DFT results

Crystal  System  Functional  Remark  Ionization energy [eV]
Hf3TiS8  atomically thin sheet, on the lattice of Hf3TiSe8  HSE06 hybrid DFT  -  7.2
Hf4Se3Te5  atomically thin sheet, +1.5% biaxial strain in its plane  rev-vdW-DF2  doubtful  5.0